Simulation summary

[r²SCAN] hexagonal WP [P6₃/mmc]: rigidity modulus = 165 GPa, Young's modulus (Y) = 406 GPa
[r²SCAN] rhombohedral MgNi₃O₇ [R3̄]: rigidity modulus = 35 GPa, Young's modulus (Y) = 95 GPa
[r²SCAN] wollastonite (CaSiO3) [P-1]: rigidity modulus = 51 GPa, Young's modulus (Y) = 131 GPa
[r²SCAN] tetragonal YAgOTe [P4/nmm]: rigidity modulus = 37 GPa, Young's modulus (Y) = 97 GPa
[r2SCAN+rVV10] orthorhombic ZnSb₂ [Pna2₁]: rigidity modulus = 24 GPa, Young's modulus (Y) = 63 GPa
[PBEsol] TaGe2 [P6222]: rigidity modulus = 116 GPa, Young's modulus (Y) = 283 GPa
[r²SCAN] WH2 [P63mc]: rigidity modulus = 108 GPa, Young's modulus (Y) = 282 GPa
[PBEsol] NdCrB4 [Pbam]: rigidity modulus = 197 GPa, Young's modulus (Y) = 450 GPa